We ran DFT-r2SCAN on the La-Y-Au-Zn compound LaYAuZn (P4mm) and found that its net magnetic moment μ is 0.0 μB per atom.

We ran r²SCAN+rVV10 shifted to the HSE06 gap on CsBaMnS4 (P21/m) and found that its refractive index for 589 nm light polarised at an angle of 35° to the a-axis is 2.29, its refractive index for 589 nm light polarised parallel to the b-axis is 2.39 and its 589 nm refractive index for polarization 55° off the c-axis is 2.41.

We ran DFT-r2SCAN on the Ta-W-Ir compound Ta$_{14}$WIr (Cmmm) and found that its mean Ta Bader volume is 17.0 Å^3, its mean W Bader volume is 19.5 Å^3 and its mean Ir Bader volume is 22.6 Å^3.

When SmMn7O12 (Im-3) is calculated with r²SCAN+U, the mean atomic volume is 10 A^3/atom.

When TlMnCl$_{4}$ (thallium manganese chloride) (Cccm) is calculated with r²SCAN+U+rVV10, the absolute value of the spin moment μ$_{S}$ at the Mn site (SOC included) is 3.75 μB.

When TiPt$_{6}$Sb (titanium platinum antimonide) (P4/mmm) is calculated with DFT-r2SCAN, the mean Ti Bader volume is 8.7 Å^3, the mean Pt Bader volume is 17.1 Å^3 and the mean Sb Bader volume is 15.7 Å^3.

We ran DFT-r2SCAN on BaCa$_{2}$Si$_{6}$ (barium calcium silicide) (Immm) and found that its elastic tensor component C$_{11}$ is 67.3 GPa, its elastic tensor component C$_{12}$ is 34.7 GPa, its elastic tensor component C$_{13}$ is 42.3 GPa, its elastic tensor component C$_{22}$ is 97.8 GPa, its elastic tensor component C$_{23}$ is 43.5 GPa and its elastic tensor component C$_{33}$ is 132 GPa.

When Ni$_{3}$PtSe$_{8}$ (nickel platinum selenide) (R-3m) is calculated with r²SCAN+rVV10, the ħω_p is 2.54 eV, the rms electron group velocity at E$_{F}$ is 4.16 ×10⁵ m/s, the ρλ is 32.4 ×10⁻¹⁶ Ω m², the lowest free-carrier plasma energy is 2.52 eV, the max. plasma freq. is 2.60 eV and the ρλ product along the best axis is 29.8 ×10⁻¹⁶ Ω m².